At the r2SCAN+rVV10 level, NaSr4GaAs2Te3(010) surface (space group Cccm, #66) shows a surface energy of 0.40 J/m2. According to GGA-PBEsol, IrPt3Si2(001) surface (space group P-4m2, #115) has a surface energy of 2.20 J/m2. At the r²SCAN level, LiAgBeSiS4(101) surface (space group I-4, #82) shows a surface energy of 0.53 J/m2. According to r2SCAN+D4, AlMo3Si2ON8H3(11-20) surface (space group P3m1, #156) has a surface energy of 2.95 J/m2. According to r2SCAN+rVV10, Sc5Se5S3(100) surface (space group P21, #4) has a surface energy of 0.61 J/m2. At the r²SCAN level, the (110) surface of Hf3Zr5N2 (space group Ibam) shows a surface energy of 1.82 J/m2. At the r²SCAN level, the (110) surface of ZrAu (space group P4mm) shows a surface energy of 1.46 J/m2. At the r2SCAN+rVV10 level, CoTe3(100) surface (space group P21/c, #14) shows a surface energy of 0.30 J/m2. At the r2SCAN+U level, NaCa3Mn4HSi8O23(010) surface (space group P1, #1) (remark: may be polar) shows a surface energy of 0.99 J/m2. According to r²SCAN, BaTa2Se4(110) surface (space group Pbcm, #57) has a surface energy of 0.60 J/m2. According to r2SCAN+rVV10, NaBiTeSe(11-20) surface (space group R3m, #160) has a surface energy of 0.57 J/m2. At the r²SCAN level, beta-NaAlO2(110) surface (remark: may be polar) shows a surface energy of 1.54 J/m2. According to r²SCAN, Ba2SrIn2O6(110) surface (space group C2/m, #12) has a surface energy of 0.69 J/m2. According to r²SCAN, the (101) surface of In6S7 (space group P21/m) has a surface energy of 0.30 J/m2. At the r²SCAN level, the (104) surface of Cu3Ga2Al2 (space group P4/mmm) shows a surface energy of 0.92 J/m2. According to r²SCAN, Y5Rh4Ge10(101) surface (space group P4/mbm, #127) has a surface energy of 1.42 J/m2.